DFT results

formula & functional & remark & lg(k$_{fwd}$/s⁻¹) at 200 °C & lg(k$_{fwd}$/s⁻¹) at 300 °C & lg(k$_{fwd}$/s⁻¹) at 400 °C & base-10 logarithm of the per-site reverse rate constant in s⁻¹ at 300 °C and unit coverages \\
\hline
the reaction CH3C(O)CHCHC(CC)CC* → CH2C(O)CHCHC(CC)CC* + H* on Ru(10-11) & harmonic transition-state theory on r2SCAN+rVV10//rev-vdW-DF2 & the same calculation in rev-vdW-DF2 missed its lab check on barriers; the barrier may be far too high, as the path may not begin at the reactant's lowest pose & 8.3 & 9.1 & 9.7 & 3.3 \\